We ran r2SCAN+U on Cu2MnTi3P6O24 [P1] and found that its magnetisation is 0.080 T and its spin polarisation at Fermi level is 100 %.